Within PET-OMAD-S (machine-learned potential), CsGeSbCl₆ (space group P312) is found to have a formation energy from the elements of -1.15 eV/atom.

Within GGA-PBEsol, ZrTi₄C₅ (space group I4/m) is found to have a formation energy from the elements of -0.87 eV/atom.

Measurements on Ni3Sn (LT, P63/mmc) find a formation enthalpy of -99.6 kJ/mol, or -0.258 eV/atom (298 K, nominal composition Ni0.74Sn0.26, tin solution calorimetry). Within HSE, L12 Ni₃Sn is found to have a formation energy from the elements of -0.16 eV/atom.

Mn₃Co (space group Pm3̄m) was studied in GAM (remark: doubtful: a missing or small moment may come from starting with too little spin, or none), where its formation energy from the elements equals 0.53 eV/atom.

Hf₂PtSi₂ (space group Immm) was studied in r2SCAN+rVV10, where its formation energy from the elements equals -1.01 eV/atom.

Cu2SiTe3 (space group Imm2) was studied in LDA (remark: doubtful: it includes the strain energy of another functional's geometry), where its formation energy from the elements equals -0.03 eV/atom.

Pb2Zn3Se3Te2 (space group R3m) was studied in GGA-PBEsol, where its formation energy from the elements equals -0.36 eV/atom.

Within PET-MAD-S 1.6 (machine-learned potential), InHgF₃ (space group Pm3̄m) is found to have a formation energy from the elements of -1.60 eV/atom.

SnPb₅Si₂ (space group I4̄) was studied in HSE, where its formation energy from the elements equals 0.33 eV/atom.

Within GGA-PBEsol, Cs₃TaSeTe₃ (space group R3m) is found to have a formation energy from the elements of -0.86 eV/atom.

Within HSE, Nb₃Ti₃Ge₂Si (space group P6̄2m) is found to have a formation energy from the elements of -0.72 eV/atom.

CdHgZn₂Te₄ (space group Cm) was studied in LDA, where its formation energy from the elements equals -0.31 eV/atom.

Within SevenNet-0 (machine-learned potential), CsNaZnS₂ (space group C2/c) is found to have a formation energy from the elements of -1.04 eV/atom.

Within HSE, NaRhCl₆ (space group R3̄) is found to have a formation energy from the elements of -0.63 eV/atom.

Within BEEF-vdW, TiVGe (space group Pmmn) (remark: doubtful: it includes the strain energy of another functional's geometry) is found to have a formation energy from the elements of -0.53 eV/atom.

Within SevenNet-0 (machine-learned potential), K₃O₄Cl (space group I4/mmm) is found to have a formation energy from the elements of -1.17 eV/atom.